First-principles data

1. hydroxylated monoclinic HfO2(-111), with 2.3 terminal OH and 2.3 bridging OH per nm², C atom (bonded to 2 N, and to Hf of the surface) of intact adsorbed 1,3-dimethylimidazol-2-ylidene, coverage 0.76 per nm²: PBEsol ΔSCF on r²SCAN+rVV10 geometries (remark: its lab check passed, but had no case like this) core-level C 1s binding energy (from the vacuum level of the adsorbate-free surface, calibrated to one measured line) 291.04 eV
2. excess Co atom dissolved in fluorosilicate glass (SiOF) at 7% F, charge q = 0, average of all cells: r2SCAN (remark: not checked against measurements; the glass is a bond-switching model) barrier to migrate 10 Å from its lowest site 1.11 eV
3. AlCl₃ on an initially clean (110) surface of RuAl, molecularly adsorbed at 1.00 per nm²: vdW-DF2 (remark: the same calculation in r2SCAN+rVV10 missed its lab check; at best metastable, as a reacted form is lower in r2SCAN+rVV10) adsorption energy (against half a free Al2Cl6 molecule) -0.98 eV
4. wurtzite AlN with La on 16.7% of the cation sites, stress-free, one quasi-random Al40La8N48 cell: r²SCAN+rVV10 density 4.183 g/cm³, effective polar phonon frequency (perpendicular to c) 522 cm-1, effective polar phonon frequency (along c) 479 cm-1
5. Ru(0001)-(2×2) with 0.25 ML of O in hcp sites, surface Ru atom (bonded to 9 Ru, and to F of the adsorbate; 1.2 Å below the adsorbate-free surface's top heavy atom; one of 2 alike) beside intact adsorbed HfF4, θ = 0.99 nm⁻²: r²SCAN on r²SCAN+rVV10 geometries Bader charge of Ru (ground state) 0.15 e, Bader charge of Ru (with the core hole, counting its charge) -0.14 e
6. InGaZnO4 (P2/m), Sn on Ga's site next to interstitial H, with its cations ordered, net spin 1 μB at charge +1 and 0 μB at charge 0, in a metastable form at charge +1: r2SCAN (remark: one charge is never the lowest (negative U); the pair isn't bound at some charges) mass-weighted displacement ΔQ between the charge states (+1/0) 3.12 amu^½ Å, largest displacement of an atom between the charge states (+1/0) 0.39 Å
7. cyclo[CH(SiCl₃)CHCHCHCH]_ads → cyclo[CH(SiCl₂)CHCHCHCH]_ads + Cl_ads at the Co/Si-terminated CoSi(100) surface: optB88-vdW//rev-vdW-DF2 (remark: not checked against measurements) reaction energy (each species adsorbed separately) -1.07 eV
8. quartz (SiO₂) (P3₂21), Mg–vacancy complex (Mg_Si–V_O), charge state 0: r2SCAN Bader charge of Si (one atom 2.3 Å from the defect's centre) 3.21 e, Bader charge of O (mean over 2 atoms 2.3 Å from the defect's centre) -1.60 e, Bader charge of O (one atom 2.5 Å from the defect's centre) -1.62 e, Bader charge of O (one atom 2.7 Å from the defect's centre) -1.58 e, Bader charge of O (one atom 3.3 Å from the defect's centre) -1.59 e, Bader charge of Si (one atom 3.3 Å from the defect's centre) 3.23 e